Simulation summary

With transition-state theory on ωB97M-V//r2SCAN+rVV10, we obtain for the reaction O-H* + TiBr4 → O-TiBr3* + HBr on SiOCH model surface of methylated a-SiO$_{2}$ (2.8 Si-CH$_{3}$/nm², 1.4 OH/nm²) (1.45 nm² periodic slab, gas held at 10 Pa) (remark: not checked against measurements; one patch of a glass that a learned potential made; the slab may have a lower form) an E$_{A}$ (Arrhenius) for volatile product desorption at 250 °C of 0.24 eV and a log10 k$_{des}$ (k$_{des}$ in s⁻¹) for the gaseous product at 250 °C of 11.6. With transition-state theory on rev-vdW-DF2//r2SCAN+rVV10, we obtain for the reaction C3H7Cl2Si* + H2O → C3H8Cl2OSi + H* at a full inhibitor layer of trichloro(propyl)silane (bound by Si(nPr)Cl3 + H* → SiC3H7Cl2* + HCl; 2.6 per nm²) on a-Si$_{3}$N$_{4}$ with 4.3 NH$_{2}$/nm² and 4.3 NH/nm² (1.16 nm² periodic slab, gas held at 10 Pa) (remark: r2SCAN+rVV10 missed its lab check on layers' densities and losses; its edge-sharing tetrahedra may be unusually reactive; one patch of a glass that a learned potential made; the slab has a lower form) an E$_{A}$ (Arrhenius) for volatile product desorption at 250 °C of 0.62 eV and a log10 k$_{des}$ (k$_{des}$ in s⁻¹) for the gaseous product at 250 °C of 12.0. Calculations on the reaction [C4H4N]* + MoCl5 → Cl* + [C4H4N]MoCl4 at a full inhibitor layer of pyrrole (bound by pyrrole + OH* → C4H4N* + H2O; 2.7 per nm²), less one molecule per cell, on amorphous Al2O3 with 7.2 OH per nm² (1.11 nm² cell, gas at 10 Pa) with transition-state theory on optB88-vdW//r2SCAN+rVV10 (remark: not checked against measurements; in the adsorbed product the ligand only bridges to the surface; one patch of a glass that a learned potential made; the slab has a lower form; with estimated vibrations) yield an E$_{A}$ (Arrhenius) for volatile product desorption at 400 °C of 1.13 eV and a log10 k$_{des}$ (k$_{des}$ in s⁻¹) for the gaseous product at 400 °C of 10.1.